bare W(110) versus amorphous SiO2 with 4.1 OH per nm², initial uptake of tris(dimethylamino)silane with no inhibitor, precursor at 10 Pa by transition-state theory on r2SCAN+rVV10 (no better than guessing on published processes) (remark: this method missed its lab check on sticking probabilities; first steps on ideal surfaces, not a film's selectivity; one patch of a glass that a learned potential made; the slab has a lower form; this approach missed its lab check on selectivity; uptake on W(110) may be too high) -> log10(R_W(110)/R_SiO2) for uptake at 150 °C 1.7, log10(R_W(110)/R_SiO2) for uptake at 250 °C 2.8, log10(R_W(110)/R_SiO2) for uptake at 350 °C 3.5